{"compound": "In-substituted rutile TiO2 with interstitial hydrogen (8-f.u. supercell, 1 In_Ti, 1 H_i)", "system": "stress-free P1 phase, most stable arrangement tested, ideal rutile frame with a ≤ b, single-domain state at fixed strain and 0 K", "method": "r2SCAN+rVV10 with PBEsol's Born charges and ε∞", "remark": "this method missed its lab check; undoped rutile TiO2 comes out much too soft", "lowest principal static permittivity": 44.7, "middle principal static permittivity": 72.9, "highest principal static permittivity": 126}